We ran DFT-r2SCAN on the (01-15) surface of Hf2Ru3Sb2 (R3m) (ending in Ru over Hf and Ru) and found that its E_vac − EF is 4.0 eV.

When the Heusler Co2ZrSn(100) surface (ZrSn-terminated, with 2 Co beneath) is calculated with DFT-r2SCAN, the E_vac − EF is 3.6 eV.

We ran DFT-r2SCAN on the La5Sn3(10-11) surface (No. 193) (La-terminated, with Sn beneath) and found that its E_vac − EF is 2.9 eV.

We ran DFT-r2SCAN on the LaNiCuSi2(112) surface (No. 129) (Ni-terminated, with Si beneath) and found that its E_vac − EF is 3.6 eV.

When the Au2Al(001) surface (No. 62) (Au-terminated, with Au and Al beneath) is calculated with DFT-r2SCAN, the E_vac − EF is 4.9 eV.

We ran DFT-r2SCAN on the TiRhIrZn(111) surface (No. 216) (Rh-terminated, with Zn beneath) and found that its E_vac − EF is 4.5 eV.

When the (0001) surface of CeB2C (R-3m) (ending in half a plane of Ce over Ce and B6C3) is calculated with DFT-r2SCAN, the E_vac − EF is 2.5 eV.

We ran DFT-r2SCAN on the EuAuIn4(010) surface (No. 63) (In-terminated, with Eu beneath) and found that its E_vac − EF is 3.8 eV.

We ran DFT-r2SCAN on the Zr2Pt2GaBi(001) surface (No. 122) (terminated by half a layer of Pt, with Zr2GaBi beneath) and found that its E_vac − EF is 3.9 eV.

We ran DFT-r2SCAN on the Sc4RuCu2Ga(11-20) surface (No. 166) (Sc4RuCu2Ga-terminated, with Sc4RuCu2Ga beneath) and found that its E_vac − EF is 3.7 eV.

When the rock salt lanthanum monoantimonide(110) surface (terminated by half a layer of LaSb, with LaSb beneath) is calculated with r2SCAN+rVV10, the E_vac − EF is 3.8 eV.

When the Cu2NiF5(100) surface (No. 63) (Cu2NiF5-terminated, with Cu2NiF5 beneath) is calculated with DFT-r2SCAN, the E_vac − EF is 4.8 eV.

When the MnNb3Se6(10-10) surface (No. 182) (MnNb2Se4-terminated, with MnNb2Se4 beneath) is calculated with DFT-r2SCAN, the E_vac − EF is 5.0 eV.

When the Ho2Au2Sn(100) surface (No. 136) (terminated by half a layer of Sn, with 2 Au beneath) is calculated with DFT-r2SCAN, the E_vac − EF is 4.2 eV.

We ran DFT-r2SCAN on the Ba4SrCa8(10-11) surface (No. 166) (terminated by half a layer of Ca, with Ba, Ca, Ca, Ba, Ca, Ca, Ba, Ca and Ca beneath) and found that its E_vac − EF is 2.5 eV.

We ran DFT-r2SCAN on the BaPtGa2(001) surface (No. 63) (Ga-terminated, with BaPt beneath) and found that its E_vac − EF is 3.4 eV.

When the PtZn2Al6(100) surface (No. 71) (PtZn2Al6-terminated, with PtZn2Al6 beneath) is calculated with DFT-r2SCAN, the E_vac − EF is 4.5 eV.

When the (011) surface of HfZr2IrAu2Al3 (Amm2) (ending in Hf over Au) is calculated with DFT-r2SCAN, the E_vac − EF is 3.7 eV.

We ran DFT-r2SCAN on the Ti4InGaN2(10-11) surface (No. 187) (N-terminated, with Ga beneath) and found that its E_vac − EF is 4.3 eV.

When the NdNi4Cd(100) surface (No. 216) (terminated by half a layer of Cd, with 2 Ni beneath) is calculated with DFT-r2SCAN, the E_vac − EF is 4.2 eV.

When the Nb7B6C3(001) surface (No. 65) (Nb5C2-terminated, with Nb2B6C beneath) is calculated with DFT-r2SCAN, the E_vac − EF is 4.2 eV.

When the CaMg2Pt(011) surface (No. 62) (CaMg-terminated, with Pt beneath) is calculated with DFT-r2SCAN, the E_vac − EF is 2.8 eV.

When the (100) face of manganese gallium nitride (Mn3GaN) (No. 221) (Mn2N-terminated, with MnGa beneath) is calculated with DFT-r2SCAN, the E_vac − EF is 3.6 eV.

When the GdAgSi(10-10) surface (No. 189) (terminated by half a layer of Ag, with GdAgSi beneath) is calculated with DFT-r2SCAN, the E_vac − EF is 3.7 eV.